Simulation summary

1. BaPbZr2O6 (barium lead zirconium oxide) (space group Amm2, no. 38), +3% (001) biaxial strain: PBEsol length of lattice vector a 8.576 Å, unit-cell parameter b 6.064 Å, c lattice constant 5.822 Å, ρ_calc 6.833 g/cm^3, mean distance to the closest neighbouring atom 2.185 Å, smallest first-neighbour distance of zirconium 2.059 Å
2. AlB2N2P (space group P3m1): PBEsol CBM effective mass 0.40 mₑ
3. VSSe (space group P63mc, no. 186), lattice fixed to that of MoSSe: PBE+D3(BJ) calculated E_gap 0.00 eV
4. Na2ZnMnO4 (sodium zinc manganese oxide) (space group P-6m2, no. 187): SevenNet-l3i5 (machine-learned potential) B0 60 GPa
5. Sb2TaOsO8 (space group I-4, no. 82): PBE mean atomic volume 13.1 A^3/atom
6. Sr2CoB2O6 (space group P21/c, no. 14): PBE+U length of lattice vector a 5.905 Å, unit-cell parameter b 8.867 Å, c lattice constant 6.157 Å, β angle of the conventional unit cell 117.4 deg
7. Sc4AlN5 (space group R-3m): MACE-MPA-0+D3(BJ) (machine-learned potential) lowest Γ-point phonon frequency excluding acoustic modes (imaginary reported as negative) 134.0 cm-1
8. NiCo2Si2 (nickel cobalt silicide) (space group P3m1, no. 156): PBE DOS near EF (about ±0.2 eV) 0.824 states/eV per atom